{"formula": "InGaZnO4 with an amorphous structure", "case": "O atom (bonded to 1 In and 3 Zn; 3.30 Å from the defect) at an O vacancy holding one H (charge +1; as H on metal; the missing O was bonded to 1 In and 3 Zn; nearest metals Zn at 1.9 Å, Zn at 2.0 Å, In at 2.0 Å, Zn at 2.8 Å and Zn at 3.3 Å)", "xc": "DFT-r2SCAN", "remark": "not checked against measurements; a learned potential made the glass; includes a lasting rearrangement of the glass; without the cell's charged background, about 0.2 eV higher per unit of positive charge; with the core hole its sign may differ", "O 1s BE shift (initial state only) vs. mean O BE of the defect-free film [eV]": 0.19, "O 1s binding energy shift without final-state effects, relative to the same atom in the absence of the defect [eV]": 0.08}
{"formula": "amorphous In-Ga-Zn oxide (In:Ga:Zn = 2:1:1)", "case": "O atom (bonded to 2 In, 1 Ga and 1 Zn; 3.85 Å from the defect) at interstitial H (charge -1; as H on metal; nearest metals In at 1.8 Å, Ga at 2.4 Å, In at 2.6 Å, In at 3.2 Å and Zn at 3.4 Å)", "xc": "DFT-r2SCAN", "remark": "not checked against measurements; a learned potential made the glass; usually not the lowest form at this charge; includes a lasting rearrangement of the glass; without the cell's charged background, about 0.2 eV higher per unit of positive charge; with the core hole its sign may differ", "O 1s BE shift (initial state only) vs. mean O BE of the defect-free film [eV]": 0.33, "O 1s binding energy shift without final-state effects, relative to the same atom in the absence of the defect [eV]": 0.05}